Simulation summary

crystal  space group  theory  remark  result
Ca3ZnAl4  Pmmn  r²SCAN  -  real part of the dielectric function at 633 nm -1.6; Im(ε) at 633 nm 23
Sc2TiAlN  P4/mmm  r²SCAN  metallic, and in good metals electrons carry most of the heat  κel at 300 K from the Wiedemann–Franz relation 21 W/m·K; bulk-to-shear modulus ratio 1.40; longitudinal sound velocity 8.15 km/s; transverse elastic wave velocity vt 4.93 km/s; average speed of sound 5.45 km/s; θ_Debye 644 K; minimum lattice thermal conductivity κ_min 1.6 W/m·K
MnCoCa3O6  #15  r2SCAN+U  -  mean Ca Bader volume 11.3 Å³; mean Co Bader volume 10.5 Å³; mean Mn Bader volume 6.4 Å³; mean O Bader volume 12.7 Å³
ZrPb3Na2Te6  #12  r2SCAN+rVV10  -  Vzz at the Na nucleus -0.116 ×10²¹ V/m²; quadrupole asymmetry parameter for sodium 0.30; magnitude of CQ(Na) 0.291 MHz; highest Na NQR frequency 0.147 MHz; Vzz at the Zr nucleus 3.19 ×10²¹ V/m²; quadrupole asymmetry parameter for zirconium 0.06
AgC3O4N  #61  HSE06  -  calculated lowest direct bandgap 2.46 eV; calculated E_gap with SO coupling 2.44 eV
Sn2Au6Si  #14  r²SCAN  -  ρλ figure of merit along the worst transport axis 20.0 ×10⁻¹⁶ Ω m²
CaZnSiO4·H2O  Cc  r²SCAN  -  mean Ca Bader volume 11.8 Å³; mean Zn Bader volume 11.1 Å³; mean H Bader volume 1.5 Å³; mean Si Bader volume 2.8 Å³; mean O Bader volume 15.6 Å³
Zn7Cu  #225  r²SCAN  -  free-carrier plasma frequency 9.40 eV; rms band velocity at the Fermi level 12.9 ×10⁵ m/s; λ × ρ0 7.67 ×10⁻¹⁶ Ω m²